First-principles data

Cs2NaPrI6 (Fm-3m) was studied in r2SCAN+rVV10, where its formation energy equals -1.68 eV per atom.
KMnP (P4/nmm) was studied in PBE, where its formation energy equals -0.46 eV per atom.
HfTiMo (P4122) was studied in PBE, where its formation energy equals -0.06 eV per atom.
Cd13Sb10 (P-1) was studied in r2SCAN+rVV10, where its formation energy equals -0.06 eV per atom.
Within r2SCANh, Na3O(N3) (R-3m) is found to have a formation energy of -0.58 eV per atom.
YMgAl4 (P63mc) was studied in r²SCAN, where its formation energy equals -0.28 eV per atom.
BiCuSn3Se5 (P3m1) was studied in r²SCAN, where its formation energy equals -0.36 eV per atom.
Within r²SCAN, NaCdAs (Pnma) is found to have a formation energy of -0.51 eV per atom.
Sr2ZnS3 (Pnma) was studied in r²SCAN, where its formation energy equals -1.93 eV per atom.
KCrO2(AsO4) (P-1) (no spin) was studied in r2SCAN+U, where its formation energy equals -1.61 eV per atom.
Within r²SCAN, Ca2Lu2Si2O (I4/mmm) is found to have a formation energy of -1.43 eV per atom.
ordered KBr0.5Cl0.5 (Cm) was studied in HSEsol, where its formation energy equals -1.97 eV per atom.
Within PBE, BaPdPb (P63/mmc) is found to have a formation energy of -0.50 eV per atom.
Within PBE, BaTiTeO6 (P-31c) (spin-restricted) is found to have a formation energy of -2.23 eV per atom.
Within r2SCAN+rVV10, BeInAsTe (Pmn21) is found to have a formation energy of -0.40 eV per atom.
Within r2SCAN+rVV10, NbI2 (F-43m) is found to have a formation energy of -0.49 eV per atom.
Within LDA, CoRuP (F-43m) is found to have a formation energy of -0.51 eV per atom.
Within r²SCAN, Ti2CdB2 (P-6m2) is found to have a formation energy of -0.67 eV per atom.
Within r²SCAN, Rb2CdO2 (Ibam) is found to have a formation energy of -1.23 eV per atom.
Pb7Hg3S10 (R3m) was studied in r2SCAN+rVV10, where its formation energy equals -0.50 eV per atom.
CaMgS2 (R-3m) was studied in r2SCAN+rVV10, where its formation energy equals -2.06 eV per atom.
WMoCl6 (P-31c) was studied in r2SCAN+U+rVV10, where its formation energy equals -1.20 eV per atom.
K2TiF6 (P-3m1) was studied in r2SCAN+U, where its formation energy equals -3.51 eV per atom.
Within r2SCAN+D4, GaGeI3Br2 (P-1) (spin-restricted) is found to have a formation energy of -0.57 eV per atom.
Within PBE, RbAlSiO4 (P63) is found to have a formation energy of -2.76 eV per atom.
Within r²SCAN, GdMgTl (P63mc) is found to have a formation energy of -0.38 eV per atom.
Na2CuF4 (P21/c) was studied in PBE, where its formation energy equals -2.24 eV per atom.
KCu4S4 (I4/mmm) was studied in r²SCAN, where its formation energy equals -0.43 eV per atom.
Li2Ni3CuSi2 (P-4m2) was studied in r²SCAN, where its formation energy equals -0.40 eV per atom.
Within r2SCAN+rVV10, Mg3Br4Cl2 (Imma) is found to have a formation energy of -1.88 eV per atom.
CaSnF6 (R-3) was studied in r2SCAN+U, where its formation energy equals -3.34 eV per atom.
Within r²SCAN, U9N8 (C2/m) is found to have a formation energy of -1.38 eV per atom.